First-principles data

Compound  Space group  Case  observed  Method  Remark  Result
trigonal LuGa3Al2P6  P3m1  -  -  DFT (PBEsol)  -  average volume per atom 21.5 Å³ per atom
TaCu2  P63/mmc  -  -  hybrid DFT (HSE06)  -  average volume per atom 14.0 Å³ per atom
monoclinic Sr3Al2As4  C2/m  -  -  AM05  doubtful: it includes the strain energy of another functional's geometry  E_f -0.96 eV atom⁻¹
cubic CaAlLaGa  F-43m  -  -  DFT (r2SCAN)  -  mass density 4.354 g/cm3; mean distance to the closest neighbouring atom 3.244 Å; lattice parameter a 7.492 Å; mean bond length between the Al site and its 8 nearest neighbours 3.244 Å
tetragonal aluminium phosphide (AlP)  P42/mnm  -  AlP (sphalerite, F-43m): formation enthalpy = -166.6 kJ/mol  r2SCAN+D3(BJ)  -  E_f -0.66 eV atom⁻¹
orthorhombic Ca2ZrO4  Pbam  -  -  r2SCAN+D3(BJ)-ATM  -  reciprocal of the direction-averaged inverse hole effective mass 1.741 mₑ
ZrTiFeAl3  R3m  -  -  AM05  -  density of electronic states g(E) within roughly 0.2 eV on either side of the Fermi level 1.094 states/eV per atom; spin polarization P close to the Fermi level -7.72 %; maximum local spin moment 1.466 μ_B
AlGaS2  Cm  -  -  HSE06+D3(BJ)  -  average volume per atom 21.0 Å³ per atom
rhombohedral NiY2GeO6  R-3  -  -  DFT (PBEsol)  doubtful  reciprocal of the direction-averaged inverse hole effective mass 1.543 mₑ
trigonal Mg2Zn4SeTe5  P3m1  fixed Cd2Zn4SeTe5 cell  -  HSEsol  -  calculated energy gap 1.54 eV
half-Heusler ZrIrSb  -  -  -  PET-OMAD-S (machine-learned potential)  -  Voigt–Reuss–Hill shear modulus 59.33 GPa; Hill Young's modulus E_H 159.7 GPa; C11 238.6 GPa; C12 139.1 GPa; C44 66.71 GPa; isotropic Poisson ratio (VRH) 0.345
TaRu3Si2  P4/mmm  -  -  HISS  -  calculated energy gap 0.00 eV